Simulation summary

Q: What does the Bethe-Salpeter equation (on r2SCAN's bands) give for melilite-type Ba2ZnGe2O7?
A: The S1 exciton binding energy (BSE) is 0.676 eV, the ΔEST is 269.9 meV, the oscillator strength of the first bright exciton along its strongest polarization direction is 2.5 per nm³, the first bright exciton's total oscillator strength is 1.65 per nm³, the splitting between the lowest singlet and the first non-dark singlet is 69 meV and the offset of the lowest optically bright exciton above S1 is 69 meV.

Q: What does Boltzmann equation in r2SCAN give for Sr3Al2As4 (C2/c)?
A: The off-diagonal share of the lattice thermal conductivity at 300 K from r2SCAN Boltzmann transport is 9.55 %, the κL anisotropy (max/min) at 300 K from the r²SCAN phonon BTE is 1.31, the κ_lat along the lowest-conductivity axis (T = 300 K, BTE, r²SCAN) is 1.48 W/(m K), the mean ratio of phonon line width to phonon frequency at 300 K (DFT-BTE, r2SCAN) is 1.44 % and the average κL (r2SCAN, 300 K) is 1.78 W/(m K).

Q: What does r²SCAN give for SrZnOTe (P63mc)?
A: The formation energy is -1.83 eV/atom.

Q: What does G₀W₀@r2SCAN give for Sr3Si4 (Immm)?
A: The hot-electron lifetime at 2 eV (G0W0) is 4.0 fs, the electron IMFP at 2 eV (G0W0) is 2.0 nm, the electron IMFP at 5 eV (G0W0) is 0.8 nm, the G0W0 hole lifetime at 2 eV is 5.5 fs and the hole IMFP at 2 eV (G0W0) is 1.7 nm.

Task: estimate the r2SCAN+rVV10, from the optical spectrum result for Sc4O (I41/amd).
Answer: free-carrier plasma energy 1.62 eV

Q: What does r²SCAN give for AlGeO2 (R-3m)?
A: The calculated density is 5.04 g cm⁻³, the ΔE vs. competing phases is 173 meV atom⁻¹, the cohesive energy is 5.53 eV/atom and the total DOS at the Fermi energy is 0.09 per eV per atom.

Q: What does r2SCAN, for the best-conducting or the mean polarisation give for La3Cu2Sn3 (Cmcm) (remark: above a zero of ε1 at 0.64 eV that is too damped to count)?
A: The lowest plasmon energy (best-conducting or mean polarization) is 12.73 eV.

Q: What does r2SCAN+U give for LiMnTiO4 (Imma)?
A: The theoretical Kane energy at the minimum direct band gap is 0.00 eV, the theoretical absorption onset relative to the band gap is 0.09 eV, the refractive-index anisotropy at 589 nm is 0.417 and the index of refraction n for 589 nm light is 2.22.

Task: estimate the phonons at Γ and the response to a field (r2SCAN) result for orthorhombic beryllium silicon nitride (Pna21).
Answer: DC dielectric constant specified in the AMSET settings 8.5 and effective polar optical phonon energy ħω_po 126 meV

Q: What does r2SCAN+U give for VP2O6 (C2/c)?
A: The magnetic moment per atom is 0.00 μ_B/atom.

Task: estimate the HSE result for Cu2InBS4 (I-4).
Answer: theoretical direct gap Eg^dir 2.44 eV and theoretical fundamental gap including spin–orbit effects 2.44 eV

Task: estimate the r²SCAN result for ZrTiZn2 (Fm-3m).
Answer: volume 16.8 Å^3/atom